DFT results

HSE06 predicts that Te replacing Cl (Te_Cl) in CdC4N2H4Cl2 (space group C2/m) (1 in 4) (remark: doubtful) has a calculated widest gap near the Fermi level of 1.336 eV.
PBEsol0 predicts that Ru substituting for Al in AlN (space group F-43m) (12.5% Ru) has a calculated widest gap near the Fermi level of 1.604 eV, a calculated gap between filled and empty levels of 0.530 eV, a net spin moment of the cell of 1 μB and a largest spin moment on one atom of 0.691 μB. Experimentally, undoped AlN (zincblende, F-43m) has a band gap of 5.4 eV (298 K).